Simulation summary

The band of the torsion of OH bonded to Si (one mode per cell) at the reacting site before the step O-HfBr3* + H2S → O-HfBr2(SH)* + HBr (earlier: HfBr4 binds at O-H and loses Br as HBr) on OH-terminated α-cristobalite SiO2(101) with 4.9 single Si-OH groups per nm² (in-plane cell area of 1.6 nm²) was studied in HSE06-D3(BJ) (remark: such values missed their lab check in r2SCAN+rVV10), where its ν̃_harm equals 488 cm-1.